Simulation summary

We ran r²SCAN+rVV10 on a gain peak (mostly the bend of OH bonded to Si) in the infrared difference spectrum (after less before, reacting groups only, field normal to the surface, 20 cm-1 line width) of the step O-SiMe3* + ZrCp(NMe2)3 → O-Zr(C5H5)(NMe2)2* + SiMe3(NMe2) (earlier: SiMe3(NMe2) binds at O-H and loses NMe2 as HNMe2) on α-cristobalite SiO2(101) with 4.9 single silanols per nm² (1.6 nm² cell) (remark: not checked against measurements; the product may have lower forms) and found that its IR intensity gained per cell (single-line equivalent at equal height) is 65 km/mol.
When a gain peak (mostly the symmetric C-H stretch of CH3 bonded to Si; the lower in wavenumber of 2 such) in the infrared difference spectrum (after less before, reacting groups only, field normal to the surface, 20 cm-1 line width) of the step O-H* + SiMe3(NMe2) → O-SiMe3* + HNMe2 on hydroxylated bixbyite Y2O3(111) surface with 3.1 bridging OH/nm² (cell area 1.9 nm²) is calculated with r²SCAN+rVV10 (remark: not checked against measurements; the product may have lower forms), the IR intensity gained per cell (single-line equivalent at equal height) is 1.3 km/mol.
We ran r²SCAN+rVV10 on a gain peak (mostly the O-H stretch of OH bonded to two Al) in the infrared difference spectrum (after less before, reacting groups only, field normal to the surface, 20 cm-1 line width) of the step O-SiMe3* + TiCl4 → O-TiCl3* + SiMe3Cl (earlier: SiMe3(NMe2) binds at O-H and loses NMe2 as HNMe2) on α-Al2O3(0001) (hydroxylated, bridging OH: 15.3 nm⁻²) (cell area 1.4 nm²) (remark: not checked against measurements; the product may have lower forms) and found that its IR intensity gained per cell (single-line equivalent at equal height) is 13 km/mol.
When a gain peak (mostly the umbrella of CH3 bonded to C) in the infrared difference spectrum (after less before, reacting groups only, field normal to the surface, 20 cm-1 line width) of the step O-H* + Hf(NEtMe)4 → O-Hf(NEtMe)3* + HNEtMe on OH/H-terminated Ge(100)-(2×1) (one of each per dimer, all OH on the same side of the dimer row) (cell area 1.3 nm²) is calculated with r²SCAN+rVV10 (remark: not checked against measurements; the product may have lower forms), the IR intensity gained per cell (single-line equivalent at equal height) is 5.2 km/mol.
We ran r²SCAN+rVV10 on a gain peak (mostly the antisymmetric deformation of CH3 bonded to Al and Mo) in the infrared difference spectrum (after less before, reacting groups only, field normal to the surface, 20 cm-1 line width) of the step AlHMe2 → AlMe2* + H* on clean Mo(110) (cell area 1.1 nm²) (remark: not checked against measurements; the product may have lower forms) and found that its IR intensity gained per cell (single-line equivalent at equal height) is 2.8 km/mol.
When a gain peak (mostly the umbrella of CH3 bonded to Si) in the infrared difference spectrum (after less before, reacting groups only, field normal to the surface, 20 cm-1 line width) of the step SiH3CH3(g) → SiH2CH3* + H* (at neighbouring atoms of two dimers in one row (bare Ge and bare Ge)) on bare Si(001)-2×1 (cell area 2.4 nm²) is calculated with r²SCAN+rVV10 (remark: not checked against measurements; the product may have lower forms), the IR intensity gained per cell (single-line equivalent at equal height) is 2.1 km/mol.
We ran r²SCAN+rVV10 on a gain peak (mostly the Si-H stretch of SiH bonded to three Si) in the infrared difference spectrum (after less before, reacting groups only, field normal to the surface, 20 cm-1 line width) of the step AsH3(g) → AsH2* + H* (at the two atoms of one dimer (bare Si and bare Si)) on clean Si0.75Ge0.25(001)-2×1 (2.4 nm² cell) (remark: not checked against measurements; the product may have lower forms) and found that its IR intensity gained per cell (single-line equivalent at equal height) is 13 km/mol.
When a gain peak (mostly the wag of CH2 bonded to two C) in the infrared difference spectrum (after less before, reacting groups only, field normal to the surface, 20 cm-1 line width) of the step O-H* + Ru(EtCp)(dmpd) → O-Ru(EtCp)* + Hdmpd (dmpd = 2,4-dimethylpentadienyl) on hydroxylated (-111) surface of monoclinic HfO2 with 2.3 terminal OH/nm² and 2.3 bridging OH/nm² (cell area 1.3 nm²) is calculated with r²SCAN+rVV10 (remark: not checked against measurements; the product may have lower forms), the IR intensity gained per cell (single-line equivalent at equal height) is 2.8 km/mol.